Computed values

Within LDA, the neutral lanthanum vacancy (V_La) in hexagonal La2Si3O9 (space group P63/m) (calculated in a cell of 28 atoms) is found to have a mean radial displacement of the defect's first coordination shell (positive outward) of 0.251 angstrom and a maximum host-atom displacement of 0.575 angstrom.

Within PBEsol, the neutral magnesium vacancy (V_Mg) in tetragonal MgCdSe2 (space group I-42d) (calculated in a cell of 32 atoms) is found to have a mean radial displacement of the defect's first coordination shell (positive outward) of -0.172 angstrom and a maximum host-atom displacement of 0.177 angstrom.

Within PBE, the neutral bismuth vacancy (V_Bi) (site 2 of 2) in rhombohedral ScBi2FeO6 (space group R3) (calculated in a cell of 30 atoms) is found to have a mean radial displacement of the defect's first coordination shell (positive outward) of 0.204 angstrom and a maximum host-atom displacement of 0.288 angstrom.

Within r2SCAN+D3(BJ), a neutral selenium-on-tin antisite defect (Se_Sn) (site 4 of 4) in triclinic Sn4S7Se (space group P1) (calculated in a cell of 24 atoms) is found to have a mean radial displacement of the defect's first coordination shell (positive outward) of -0.017 angstrom and a maximum host-atom displacement of 0.041 angstrom.

Within PBEsol, the neutral aluminum vacancy (V_Al) in B2 IrAl (calculated in a cell of 32 atoms) is found to have a mean radial displacement of the defect's first coordination shell (positive outward) of 0.010 angstrom and a maximum host-atom displacement of 0.061 angstrom.

The neutral nitrogen vacancy (V_N) (site 4 of 4) in rhombohedral BAl5N6 (space group R3) (calculated in a cell of 48 atoms) was studied in PBE, where its mean radial displacement of the defect's first coordination shell (positive outward) equals -0.056 angstrom and its maximum host-atom displacement equals 0.106 angstrom.

The neutral phosphorus vacancy (V_P) in trigonal MoNiP2 (space group P-3m1) (+0.8% biaxial strain in the (0001) plane of the ordered structure, 36-atom supercell) was studied in PBEsol, where its mean radial displacement of the defect's first coordination shell (positive outward) equals 0.102 angstrom and its maximum host-atom displacement equals 0.186 angstrom.

Within PBEsol, a neutral indium-on-phosphorus antisite defect (In_P) (site 1 of 3) in monoclinic In4GaP3As2 (space group Cm) (calculated in a cell of 30 atoms) is found to have a mean radial displacement of the defect's first coordination shell (positive outward) of 0.157 angstrom and a maximum host-atom displacement of 0.177 angstrom.